Calculated properties

bare W(110), surface W atom (bonded to H and 10 W, and to C and Ga of the adsorbate; 0.1 Å above the adsorbate-free surface's top heavy atom; one of 3 alike) beside intact adsorbed GaEt3, coverage 0.88 per nm² by PBEsol ΔSCF on r²SCAN+rVV10 geometries (remark: its lab check passed, but had no case like this; at best metastable, as a reacted form is lower) → BE(W 4f7/2) relative to the Fermi edge with single-line experimental calibration 31.33 eV, ΔBE(W 4f7/2) vs. the substrate peak -0.06 eV